ωB97X-D3(BJ) gives gaseous PtH(CH3)2(cod)Cl (cod: 1,5-cyclooctadiene) (remark: a species has a lower, rearranged form) a μ of 6.33 D.
PBE0-D3(BJ) gives gaseous AlMe2Cl(NHMe2) a molecular dipole moment of 5.74 D, an E(HOMO) of -7.10 eV, a calculated ε_LUMO − ε_HOMO of 6.53 eV, a zero-point vibrational energy of 444.0 kJ/mol, a standard molar entropy at 298 K of 448 J/(mol K) and a harmonic wavenumber of the strongest infrared band of 687 cm^-1.
ωB97M-V without VV10//ωB97X-D3(BJ) gives gaseous ZrCl4(PH3) (name: tetrachloro(phosphine)zirconium) a dipole moment μ of 4.38 D.
ωB97X-D3(BJ) predicts that gaseous Nb(CH3CH(CH3)O)Cl4 has a μ of 4.62 D.
rev-vdW-DF2 gives gaseous HfC8H24N4, the monomer of Hf2(NMe2)8 (from the crystal with space group C2/c, 2 formula units per primitive cell) a μ of 0.00 D.
PBE0-D3(BJ) predicts that gaseous Fe(dmp)3 (dmp: 3-dimethylaminopropyl) (remark: a ground state's spin is unsure) has a molecular dipole moment of 2.86 D, an E(HOMO) of -5.05 eV, a calculated ε_LUMO − ε_HOMO of 4.74 eV, a zero-point vibrational energy of 1322.7 kJ/mol, a standard molar entropy at 298 K of 673 J/(mol K) and a harmonic wavenumber of the strongest infrared band of 3006 cm^-1.
PBE0-D3(BJ) gives gaseous TaF2Cl3 a molecular dipole moment of 0.00 D, an E(HOMO) of -10.12 eV, a calculated ε_LUMO − ε_HOMO of 7.20 eV, a zero-point vibrational energy of 21.8 kJ/mol, a standard molar entropy at 298 K of 381 J/(mol K) and a harmonic wavenumber of the strongest infrared band of 654 cm^-1.
ωB97M-V without VV10//ωB97X-D3(BJ) gives gaseous Zn(NHtBu)2 (name: bis(tert-butylamido)zinc) a dipole moment μ of 0.35 D.
PBE0-D3(BJ) gives gaseous SePhCl a molecular dipole moment of 3.04 D, an E(HOMO) of -6.58 eV, a calculated ε_LUMO − ε_HOMO of 4.31 eV, a zero-point vibrational energy of 242.2 kJ/mol, a standard molar entropy at 298 K of 374 J/(mol K) and a harmonic wavenumber of the strongest infrared band of 768 cm^-1.
PBE0-D3(BJ) gives gaseous [InMe2(vinyl)]2 a molecular dipole moment of 0.01 D, an E(HOMO) of -6.96 eV, a calculated ε_LUMO − ε_HOMO of 5.95 eV, a zero-point vibrational energy of 593.3 kJ/mol, a standard molar entropy at 298 K of 607 J/(mol K) and a harmonic wavenumber of the strongest infrared band of 711 cm^-1.
scalar-relativistic r2SCAN gives an isolated Sr⁰–I⁰ atom pair (most stable electronic state found, plus sign indicates excess positive charge on the I side) a μ(R = 0.35 Å) of -0.85 D, a μ(R = 0.4 Å) of 0.77 D, a μ(R = 0.45 Å) of -0.05 D, a μ(R = 0.5 Å) of -2.87 D, a μ(R = 0.6 Å) of -2.77 D and a μ(R = 0.7 Å) of -2.51 D.
ωB97M-V without VV10//ωB97X-D3(BJ) predicts that gaseous MoCl2(NH2) (name: amidodichloromolybdenum) has a dipole moment μ of 3.54 D.
ωB97M-V without VV10//ωB97X-D3(BJ) gives gaseous TaCl(OMe) (name: chloro(methoxo)tantalum) (remark: a ground state's spin is unsure; spin-contaminated) a dipole moment μ of 3.56 D.
scalar-relativistic r2SCAN predicts that an isolated Ge⁰–Tl⁰ atom pair (most stable electronic state found, plus sign indicates excess positive charge on the Tl side) has a μ(R = 2.4 Å) of 1.42 D.
ωB97M-V without VV10//ωB97X-D3(BJ) gives gaseous WBr6 (name: tungsten hexabromide) a dipole moment μ of 0.00 D.
scalar-relativistic r2SCAN predicts that an isolated Br⁰–W⁰ atom pair (most stable electronic state found, plus sign indicates excess positive charge on the W side) has a μ(R = 0.35 Å) of -0.35 D, a μ(R = 0.4 Å) of 1.77 D, a μ(R = 0.45 Å) of 0.22 D, a μ(R = 0.5 Å) of -3.26 D, a μ(R = 0.6 Å) of -3.97 D and a μ(R = 0.7 Å) of -3.48 D.
ωB97M-V without VV10//ωB97X-D3(BJ) predicts that gaseous Si(OMe)4 (name: tetramethoxysilane) has a dipole moment μ of 0.01 D.
PBE0-D3(BJ) predicts that gaseous BH2(CF3) has a molecular dipole moment of 1.88 D, an E(HOMO) of -10.14 eV, a calculated ε_LUMO − ε_HOMO of 7.38 eV, a zero-point vibrational energy of 90.3 kJ/mol, a standard molar entropy at 298 K of 305 J/(mol K) and a harmonic wavenumber of the strongest infrared band of 1179 cm^-1.
scalar-relativistic r2SCAN gives an isolated F⁰–Sb⁰ atom pair (most stable electronic state found, plus sign indicates excess positive charge on the Sb side) a μ(R = 0.5 Å) of -1.67 D, a μ(R = 0.6 Å) of -0.62 D, a μ(R = 0.7 Å) of -1.27 D, a μ(R = 0.8 Å) of -1.90 D, a μ(R = 0.9 Å) of -3.32 D and a μ(R = 1 Å) of -3.44 D.
ωB97M-V without VV10//ωB97X-D3(BJ) predicts that gaseous GaH(OH2) (name: aquahydridogallium) has a dipole moment μ of 3.19 D.
ωB97M-V without VV10//ωB97X-D3(BJ) predicts that gaseous CH2=NH (name: methanimine) has a dipole moment μ of 2.05 D and an electronic contribution to the mean static polarizability of 3.39 Å³.
PBE0-D3(BJ) gives gaseous Al(N(CH3)2)2(dmap) (dmap: 1-dimethylamino-2-propoxide) a molecular dipole moment of 4.56 D, a HOMO energy (E_HOMO) of -5.35 eV, a calculated HOMO–LUMO separation of 4.96 eV, a ZPE of 888.4 kJ/mol and a standard molar entropy at 298 K of 570 J/(mol K).
ωB97X-D3(BJ) gives gaseous Mo(BCl2O)ClF4 a μ of 2.00 D.
scalar-relativistic r2SCAN predicts that an isolated P⁰–Pb⁰ atom pair (most stable electronic state found, plus sign indicates excess positive charge on the Pb side) has a μ(R = 0.3 Å) of 1.00 D, a μ(R = 0.35 Å) of 2.01 D, a μ(R = 0.4 Å) of 2.64 D, a μ(R = 0.45 Å) of 1.11 D, a μ(R = 0.5 Å) of -1.05 D and a μ(R = 0.6 Å) of 0.60 D.